Simulation summary

Formula, Symmetry, Case, Method, Remark, Result
monoclinic BiSb3STe3Se2, Cm, -, PBE+D3, doubtful: it includes the strain energy of another functional's geometry, "energy of mixing ΔE_mix (reference states: BiSb3STe5 and BiSb3SSe5, both in space group Cm) 19.21 meV atom⁻¹"
rhombohedral PbCdTe2, R-3m, "aluminum dopant on a cadmium site (Al_Cd), 14.3% Al-doped", PBE, -, "unit cell dimension a 4.469 Å; cell parameter along the c axis 21.94 Å; doped-site bond distance d_avg, averaged over the 6 nearest neighbours 2.899 Å; ΔV_atom/V_atom -0.934 %"
CdI2-type magnesium iodide, P-3m1, "2D form, 3 monolayers", PBE+D3(BJ), -, cleavage energy E_cl 0.23 J/m^2
SnGe2N4, P21/m, "(010) surface, 8.0 Å film", HSE06@PBE, -, ionisation energy 6.58 eV
hexagonal Zr3SiC4, P6_3mc, -, PET-OMat-S (machine-learned potential), doubtful: the cell and its end members may not have kept one structure, "energy of mixing ΔE_mix (reference states: SiC and ZrC, both in space group P63mc) 243.1 meV atom⁻¹"
rutile hafnium oxide(110) surface, -, film thickness 13.5 Å, LDA, -, surface energy 1.29 J/m^2
A15 Ta3Au, Pm-3n, -, PBE, -, polycrystalline P-wave velocity 4.160 km/s; polycrystalline transverse sound velocity 2.019 km/s; Θ_D (elastic) 258.0 K
YInP2, R-3m, "(11-20) surface, 4.0 Å film", PBE, -, surface energy 0.64 J/m^2
cubic ordered LiMg0.5Cd0.5, Fm-3m, -, PBE, -, atomic volume 18.7 Å³/atom
orthorhombic Li4C2PN3, Amm2, -, PBEsol, -, unit cell dimension a 5.690 Å; b-axis lattice constant 5.631 Å; cell parameter along the c axis 8.967 Å; density 1.442 g cm⁻³; mean nearest-neighbor separation 1.607 Å; nearest-neighbor distance averaged over C atoms 1.229 Å
defect chalcopyrite ZnGa2Se4, I-4, -, r2SCAN, -, conduction-band effective mass 0.17 m_e
alpha-ferrous sulfate, Cmcm, -, PBEsol, -, net spin moment 0.67 μ_B/atom
orthorhombic CaSO4 (calcium sulfate), Pmn2_1, "neutral calcium vacancy defect (Vac_Ca), 24-atom supercell, referenced to the pure elements", r2SCAN+D3(BJ)-ATM, doubtful: it includes the strain energy of another functional's geometry, energy of formation 11.95 eV
fluorite-type titanium hydride, -, "lead dopant on a titanium site (Pb_Ti), 1 of 8 replaced", r2SCAN, -, energy of substitution 4.93 eV
monoclinic ordered ZnS0.75Se0.25(010) surface, Cm, film thickness 7.8 Å, LDA, doubtful: it includes the strain energy of another functional's geometry, surface energy 0.65 J/m^2
hexagonal ordered Cr2Ga0.5Al0.5C, P-6m2, -, WC, -, "near-Fermi-level density of states (DOS, window half-width ≈ 0.4 eV) 0.912 states/eV per atom"